Compound  Symmetry  Case  Method  Result
O7P2V  P2_1  (100)-plane biaxial strain: -1.2%  SevenNet-0 (machine-learned potential)  total energy per atom referenced to zero strain 1.365 meV atom⁻¹; mean in-plane normal stress in the tension-positive convention -1.403 GPa
Mg5O7Zn2  R-3m  -1.5% uniaxial strain parallel to [11-20]  PBEsol  unit-cell parameter c 51.30 angstrom; ρ 4.609 g/cm^3; mean nearest-neighbor separation 2.092 angstrom; shortest Mg–neighbor distance in the first coordination shell 2.083 angstrom; longest Mg–X distance (X = first-shell neighbor) 2.124 angstrom; average transverse strain 0.350 %
ordered Mg0.5Cd0.5Ti2O4  F-43m  in the MgNiTi4O8 lattice  PBEsol  magnetic moment 0.09 μB/atom
GeS  R3m  (0001)-plane biaxial strain: -2%  rev-vdW-DF2  total energy per atom referenced to zero strain 5.479 meV atom⁻¹; mean in-plane normal stress in the tension-positive convention -2.082 GPa